Calculated properties

Q: What does r2SCAN give for PbSnMg₂S₂Se₂ in Cm (+1% uniaxial strain parallel to [001]) (remark: without LO-TO splitting)?
A: The highest Γ-point phonon frequency is 290 cm^-1.

Task: estimate the PBEsol result for CdPb₃Te₃S in Pmmm.
Answer: calculated band gap 0.00 eV

Q: What does PBEsol give for WNbO₄ in Cmmm (remark: without LO-TO splitting)?
A: The highest Γ-point phonon frequency is 691 cm^-1.

Q: What does PET-OMat-S (machine-learned potential) give for LiHSe in Cc (-1.6% uniaxial strain along [001])?
A: The energy difference ΔE with respect to the unstrained lattice is 0.339 meV atom⁻¹ and the applied uniaxial stress (σ > 0 for tension) is -0.385 GPa.

Q: What does PBEsol give for ZnCoZr in Imma?
A: The Debye temperature (elastic) is 396.1 K.

Task: estimate the r2SCAN+D3(BJ) result for Cu₃Ca₂Sb in R3̄m.
Answer: electronic density of states near the Fermi level (within about 0.2 eV) 0.449 states/eV per atom

Task: estimate the rMS-RPBEl result for AlGaHgTe₂Se₂ in C2.
Answer: effective mass of electrons 0.16 mₑ

Task: estimate the PBEsol result for Ga₂CS in I4̄2d.
Answer: heat of formation -0.19 eV per atom

Task: estimate the HSE06 result for corundum-type In₂S₃ (-3% (112̄0) biaxial strain, out-of-plane dimension fixed).
Answer: minimum optical phonon frequency ω_min at the Γ point (imaginary modes negative) 65.71 cm^-1

Task: estimate the HSE06 result for Zr2MoPt in Fm-3m.
Answer: electronic density of states near the Fermi level (within about 0.2 eV) 0.330 states/eV per atom and Fermi velocity averaged over the Fermi surface 4.675 10⁵ m/s

Task: estimate the r2SCAN result for AlAgSc in Amm2.
Answer: electronic density of states near the Fermi level (within about 0.4 eV) 0.636 states/eV per atom and highest phonon frequency at q = 0 for the cell used in the calculation 305.8 cm^-1

Task: estimate the mTASK result for HgTa₈ in I4/mmm.
Answer: calculated band gap 0.00 eV

Task: estimate the PBEsol result for Co2NiSn4 in R-3m (on the lattice of Co2AgSn4).
Answer: minimum optical phonon frequency ω_min at the Γ point (imaginary modes negative) 81.92 cm^-1

Task: estimate the PET-OMat-S (machine-learned potential) result for BeCs₄As₂ in R3̄m.
Answer: c44 4.50 GPa, isotropic Poisson ratio (VRH) 0.283, aggregate compressional wave velocity VP 2.287 km/s, polycrystalline shear wave velocity 1.258 km/s and Debye temperature (elastic) 117.7 K

Q: What does MACE-MPA-0 (machine-learned potential) give for Al4SbAsBi2 in I-4?
A: The heat of formation is -0.09 eV per atom.

Q: What does MACE-MPA-0 (machine-learned potential) give for Ga₂InN₂As in Imm2 (remark: doubtful: it relaxed to a cell whose proportions differ from the given one's by over 8%)?
A: The volume is 16.4 Å³/atom.